First-principles data

| Compound | Space group | System | Method | E_f (BEEF-vdW) [eV atom⁻¹] | BEEF-vdW ensemble standard deviation of the formation energy [eV atom⁻¹] | Ensemble uncertainty of the reaction energy for formation from the competing phases [meV/atom] | Fraction of the ensemble in which it is lower in energy than the mixture of competing phases [%] |
|---|---|---|---|---|---|---|---|
| orthorhombic HfFeSi3 | C2221, No. 20 | compare: mixture | BEEF-vdW | -0.531 | 0.205 | 26 | 43 |
| monoclinic GeRu2O5 | C2/c, No. 15 | compare: mixture | BEEF-vdW | -1.019 | 0.235 | 24 | 0.00 |
| orthorhombic HfAl3Si | Pmmn, No. 59 | compare: mixture | BEEF-vdW | -0.299 | 0.043 | 40 | 32 |
| orthorhombic CuMgAlTe3 | C2221, No. 20 | compare: mixture | BEEF-vdW | -0.507 | 0.113 | 3 | 0.00 |
| orthorhombic Ag2PtZrO5 | Pnma, No. 62 | compare: mixture | BEEF-vdW | -1.342 | 0.208 | 25 | 65 |
| ScSbS3 | Pnma | compare: mixture | BEEF-vdW | -1.127 | 0.103 | 10 | 64 |
| trigonal TaMo2C2 | P-3m1, No. 164 | compare: mixture | BEEF-vdW | -0.295 | 0.155 | 6 | 39 |